Computed values

Crystal; Case; Method; Remark; Result
gas-phase reaction Al(dmap)Cl2 → Al(CH3)Cl2 + CH3N(CH3)CH2CHO; dmap: 1-dimethylamino-2-propoxide; ωB97M-V//PBE0-D3(BJ) in PySCF; "this method missed its lab check on main-group barriers; the saddle lies below the separated products"; activation enthalpy at 298 K (one step) 284.5 kJ/mol
the gas-phase reaction SnH3(iPr) → SnH2 + C3H8; -; PBE0-D3(BJ); not checked against measurements; "activation enthalpy at 298 K (one step) 205.3 kJ/mol; activation entropy at 298 K and 1 bar (one step) 3 J/(mol K)"
gas-phase reaction B(OtBu)3 + NH3 → B(NH2)(OtBu)2 + tBuOH; -; PBE0-D3(BJ); "not checked against measurements; the barrier from the reactants' complex may be much higher"; "activation enthalpy at 298 K (one step, from separated reactants) 104.0 kJ/mol; activation entropy at 298 K and 1 bar (one step, from separated reactants) -158 J/(mol K)"
gas-phase reaction Al(N(CH3)2)2(EtCp) → Al(cyclo[C(CH2CH2)CHCHCHCH])(N(CH3)2) + HN(CH3)2; -; ωB97M-V//PBE0-D3(BJ); "this method missed its lab check on main-group barriers; a bond opens before this saddle, over an unknown barrier"; activation enthalpy at 298 K (one step) 163.0 kJ/mol
the gas-phase reaction Sn(OiPr)4 + NH3 → Sn(NH2)(OiPr)3 + iPrOH; -; ωB97M(2)//PBE0-D3(BJ); "not checked against measurements; the saddle lies below the separated products; the barrier from the reactants' complex may be much higher"; activation enthalpy at 298 K (one step, from separated reactants) 15.5 kJ/mol
the gas-phase reaction Zr(CH3)2Cp2 → Zr(CH2)Cp2 + CH4; -; ωB97M(2)//PBE0-D3(BJ); the same calculation in ωB97M-V missed its lab check on main-group barriers; activation enthalpy at 298 K (one step) 159.6 kJ/mol
the gas-phase insertion SiH2Cl2 + SiCl2 → SiHCl2SiHCl2; -; ωB97M-V//ωB97X-D3(BJ); this method missed its lab check on activation energies; activation enthalpy at 298 K (from separated reactants, singlet path) 78.4 kJ/mol
gas-phase reaction SiH3(SMe) → SiH2 + MeSH; -; r²SCAN-D4//PBE0-D3(BJ); "not checked against measurements; the saddle lies below the separated products"; activation enthalpy at 298 K (one step) 231.7 kJ/mol
gas-phase proton-transfer reaction MoF6 + CH3OH → Mo(CH3O)F5 + HF; -; CCSD(T)//ωB97X-D3(BJ); "the same calculation in ωB97M-V missed its lab check on activation energies; its basis overbinds saddles with such heavy atoms, so the barrier is probably too low"; activation enthalpy at 298 K (from separated reactants, singlet path) 35.7 kJ/mol
the gas-phase reaction La(OMe)3 → LaH(OMe)2 + HCHO; -; CCSD(T)//PBE0-D3(BJ); "not checked against measurements; the saddle lies below the separated products; a lower saddle may have been missed"; activation enthalpy at 298 K (one step) 190.1 kJ/mol
the gas-phase reaction Co(acac)3 + H2 → CoH(acac)2 + Hacac; acac: acetylacetonato; PBE0-D3(BJ); "not checked against measurements; oxidative addition wasn't searched"; "activation enthalpy at 298 K (one step, from separated reactants) 163.8 kJ/mol; activation entropy at 298 K and 1 bar (one step, from separated reactants) -80 J/(mol K)"
the gas-phase protolysis SiHCl3 + HI → SiCl3I + H2; -; PW6B95-D3(BJ)//ωB97X-D3(BJ); the same calculation in ωB97M-V missed its lab check on activation energies; activation enthalpy at 298 K (from separated reactants, singlet path) 173.7 kJ/mol
MoCl5 + (CH3)3CNH2 → Mo((CH3)3CNH)Cl4 + HCl (protonolysis, gas phase); -; r²SCAN-D4//ωB97X-D3(BJ); the same calculation in ωB97M-V missed its lab check on activation energies; activation enthalpy at 298 K (from separated reactants, doublet path) 6.5 kJ/mol
gas-phase reaction TiH(OtBu)3 → Ti(OtBu)2 + tBuOH; -; ωB97M-V//PBE0-D3(BJ); "not checked against measurements; the saddle lies below the separated products; the program warned about an electronic state; the products need a change of spin"; "activation enthalpy at 298 K (one step) 232.2 kJ/mol; Gibbs energy of activation at 298 K and 1 bar (one step) 226 kJ/mol; Gibbs energy of activation at 500 K and 1 bar (one step) 221 kJ/mol; Gibbs energy of activation at 700 K and 1 bar (one step) 218 kJ/mol"
gas-phase reaction MoOF4 + Si(NH2)4 → MoO(NH2)F3 + SiF(NH2)3; "second reactant: a molecular model of an amino group; surface modeled: silicon nitride"; r²SCAN-D4//ωB97X-D3(BJ); not checked against measurements; activation enthalpy at 298 K (from separated reactants, singlet path) -6.4 kJ/mol
the gas-phase reaction CoCp(CO) + cyclo[NHSiH2NHSiH2] → CoH(cyclo[NSiH2NHSiH2])Cp(CO); "second reactant: a molecular model of a silazane ring of two Si; surface modeled: silicon nitride"; r²SCAN-D4//ωB97X-D3(BJ); "not checked against measurements; a structure keeps a stray imaginary mode"; activation enthalpy at 298 K (from separated reactants, triplet path) 90.9 kJ/mol
gas-phase reaction AsH2(iPr) → AsH + C3H8; -; CCSD(T)//ωB97M-V; "not checked against measurements; the products need a change of spin"; activation enthalpy at 298 K (one step) 200.3 kJ/mol
bimolecular gas-phase abstraction step H + SiBr4 → SiBr3 + HBr; -; CCSD(T)//ωB97X-D3(BJ); "the same calculation in ωB97M-V missed its lab check on activation energies; its basis overbinds saddles with such heavy atoms, so the barrier is probably too low"; activation enthalpy at 298 K (from separated reactants, doublet path) 44.6 kJ/mol
gas-phase reaction Mo(OEt)5 → Mo(OH)(OEt)4 + C2H4; -; ωB97M(2)//PBE0-D3(BJ); not checked against measurements; activation enthalpy at 298 K (one step) 228.8 kJ/mol
the gas-phase reaction PH2(tBu) + NH3 → PH2(NH2) + isobutane; -; PBE0-D3(BJ); "not checked against measurements; the barrier from the reactants' complex may be much higher"; "activation enthalpy at 298 K (one step, from separated reactants) 267.2 kJ/mol; activation entropy at 298 K and 1 bar (one step, from separated reactants) -145 J/(mol K)"
the gas-phase addition MoO2I2 + NH3 → MoO(NH2)(OH)I2; -; r²SCAN-D4//ωB97X-D3(BJ); not checked against measurements; activation enthalpy at 298 K (from separated reactants, singlet path) 83.4 kJ/mol
gas-phase reaction CH3C(CH3)C(CH3)CH3 → dmbd + H2; dmbd: 2,3-dimethylbutadiene; RPBE//PBE0-D3(BJ); the same calculation in ωB97M-V missed its lab check on main-group barriers; activation enthalpy at 298 K (one step) 228.1 kJ/mol
gas-phase reaction HfI4 + SiF(OSiH3)3 → HfFI3 + SiI(OSiH3)3; "second reactant: a molecular model of a fluoride; surface modeled: silica"; PW6B95-D3(BJ)//ωB97X-D3(BJ); "not checked against measurements; the saddle lies below the separated products; another of the model's groups binds in the highest saddle, which may lie too low"; activation enthalpy at 298 K (from separated reactants, singlet path) 34.1 kJ/mol
gas-phase reaction Ir(MeCp)(chd) + H2O → Ir(OH)(chd) + MeCpH; chd: 1,3-cyclohexadiene; CCSD(T)//PBE0-D3(BJ); "not checked against measurements; the saddle lies below the separated products; the barrier from the reactants' complex may be much higher"; activation enthalpy at 298 K (one step, from separated reactants) 166.2 kJ/mol